DFT results

Q: What does r2SCAN+rVV10, with faces that a learned potential relaxed and DFT didn't give for LiNaGe2N2 in P63/mmc, No. 194 (face: (0 0 1))?
A: The formation energy of a 5 nm nanoparticle from MLIP-relaxed slabs (no DFT relaxation) is -0.217 eV/atom.

Q: What does r2SCAN+rVV10 give for the (21-34) surface of KBiTe2 in R-3m?
A: The specific surface energy is 0.38 J/m².

Q: What does r²SCAN give for Al2Os2Lu3Dy5 in F-43m, No. 216 (remark: 4f moments left out)?
A: The total magnetic moment per atom is 0.00 μB per atom.

Task: estimate the r²SCAN result for ZnMgSe2 in P-4m2, No. 115.
Answer: average volume per atom 24.5 Å³ per atom

Task: estimate the HSEsol result for Cs24Sn7P2Te23 in P1.
Answer: computed E_gap 1.05 eV

Q: What does r²SCAN give for the (10-11) surface of CdSb2O6 in P312 (remark: may be polar)?
A: The specific surface energy is 1.24 J/m².

Task: estimate the r2SCAN+rVV10 result for H3OHgF3 in R-3, No. 148.
Answer: compression modulus 43 GPa

Q: What does r²SCAN give for Sc2Ba3O6 in R-3c, No. 167?
A: The total magnetic moment per atom is 0.00 μB per atom.